## Y3Pd2Au3 (P-62m)
r²SCAN results
ΔHf: -0.92 eV atom⁻¹